DFT results

BEEF-vdW predicts that Hf₂Sn₂S₅Se₃ (Pm) has a heat of formation of -0.94 eV atom⁻¹. RPA@r²SCAN gives Mg₃ZnN (Pm3̄m) a heat of formation of -0.35 eV atom⁻¹. DFT (r2SCAN) gives ordered In₀.₂Al₀.₈Sb (I4̄) (remark: doubtful: it includes the strain energy of another functional's geometry) a heat of formation of -0.25 eV atom⁻¹. r²SCAN+SOC predicts that Pt₇Ag₂ (P3̄1m) (remark: doubtful: it includes the strain energy of another functional's geometry) has a heat of formation of 0.01 eV atom⁻¹.